Computed values

[r2SCAN+rVV10] KLiZrCl6 [P-31c]: quadrupole coupling size (Li) = 0.0071 MHz, highest NQR line (Li) = 0.0035 MHz, field gradient Vzz (Zr) = -0.54 ×10²¹ V/m², field gradient's asymmetry (Zr) = 0.00, quadrupole coupling size (Zr) = 2.28 MHz, highest NQR line (Zr) = 0.683 MHz
[r2SCAN+rVV10] Ba7PdBi2O2 [I4/mmm]: quadrupole coupling size (O) = 1.46 MHz, highest NQR line (O) = 0.438 MHz
[r²SCAN] Ti2NbSi6 [C222]: quadrupole coupling size (Nb) = 9.35 MHz, highest NQR line (Nb) = 1.50 MHz
[r²SCAN] Zr3Fe4Ge2 [P-62m]: quadrupole coupling size (Ge) = 7.07 MHz, highest NQR line (Ge) = 1.17 MHz
[r²SCAN] BaSm2ZnO5 [Pnma]: quadrupole coupling size (Zn) = 11.1 MHz, highest NQR line (Zn) = 3.32 MHz
[r2SCAN+rVV10] SrGaBi2 [P4/nmm]: quadrupole coupling size (Ga) = 12.8 MHz, highest NQR line (Ga) = 6.41 MHz
[r²SCAN] RbLiY2O4 [Cmcm]: quadrupole coupling size (Li) = 0.137 MHz, highest NQR line (Li) = 0.071 MHz, field gradient Vzz (Y) = 4.27 ×10²¹ V/m², field gradient's asymmetry (Y) = 0.07
[r²SCAN] CsLi6IrO6 [R-3m]: quadrupole coupling size (Li) = 0.191 MHz, highest NQR line (Li) = 0.097 MHz, field gradient Vzz (O) = 9.61 ×10²¹ V/m², field gradient's asymmetry (O) = 0.40, quadrupole coupling size (O) = 5.95 MHz, highest NQR line (O) = 1.73 MHz
[r²SCAN] ScHf3Zr2 [P-62m]: quadrupole coupling size (Hf) = 1241 MHz, highest NQR line (Hf) = 266 MHz, field gradient Vzz (Zr) = 2.82 ×10²¹ V/m², field gradient's asymmetry (Zr) = 0.00, quadrupole coupling size (Zr) = 12.0 MHz, highest NQR line (Zr) = 3.59 MHz
[r²SCAN] HfZrAu [I4mm]: quadrupole coupling size (Zr) = 0.900 MHz, highest NQR line (Zr) = 0.270 MHz
[r²SCAN] Ca2NiPd4As3 [P-4m2]: quadrupole coupling size (Ni) = 16.1 MHz, highest NQR line (Ni) = 8.07 MHz
[r²SCAN] SrMgIrZn [R3m]: quadrupole coupling size (Mg) = 11.6 MHz, highest NQR line (Mg) = 3.49 MHz, field gradient Vzz (Zn) = 8.49 ×10²¹ V/m², field gradient's asymmetry (Zn) = 0.00, quadrupole coupling size (Zn) = 25.0 MHz, highest NQR line (Zn) = 7.51 MHz
[r²SCAN] NiCr2S4 [C2/m]: quadrupole coupling size (Cr) = 4.31 MHz, highest NQR line (Cr) = 2.17 MHz
[r²SCAN] SrCa2F7 [C2/m]: quadrupole coupling size (Ca) = 1.06 MHz, highest NQR line (Ca) = 0.228 MHz
[r²SCAN] HfRuRhZn [Pmmm]: quadrupole coupling size (Zn) = 3.23 MHz, highest NQR line (Zn) = 0.871 MHz
[r2SCAN+rVV10] Cs2Sc2NpTe6 [C2/m]: quadrupole coupling size (Sc) = 1.82 MHz, highest NQR line (Sc) = 0.391 MHz